First-principles data

Ti3P-type Nb₃Si (P4₂/n) was studied in DFT-r2SCAN, where its spectral reflectance R(λ) at 450 nm equals 54 %, its spectral reflectance R(λ) at 550 nm equals 56 %, its spectral reflectance R(λ) at 633 nm equals 58 % and its spectral reflectance R(λ) at 650 nm equals 58 %.